First-principles data

Calculations on Co substituting for Al in alpha-aluminium oxide (R-3c) (charge -1, spin 3/2, about C3 symmetry, nucleus: Al with 6 O at 1.81 to 1.98 Å, 3.57 Å from the atom with the most spin, mean of 3 alike) with HSE06 (remark: the isotropic part lacks core polarization) yield a principal ²⁷Al hyperfine coupling of smallest magnitude of 0.02 MHz, an aluminum-27 A-tensor principal value ranked second by magnitude of 0.20 MHz and a largest-magnitude principal value of the ²⁷Al hyperfine tensor of 1.40 MHz.
Calculations on the Sc–vacancy complex (Sc_Al–V_Al) in wurtzite aluminium nitride (P6₃mc) (charge 0, spin 3/2, about Cs symmetry, nucleus: Al with 4 N at 1.86 to 1.89 Å, 3.8 Å from the atom with the most spin, mean of 2 alike) with HSE06 (remark: the isotropic part lacks core polarization) yield a principal ²⁷Al hyperfine coupling of smallest magnitude of -7.12 MHz, an aluminum-27 A-tensor principal value ranked second by magnitude of -8.35 MHz and a largest-magnitude principal value of the ²⁷Al hyperfine tensor of -8.49 MHz.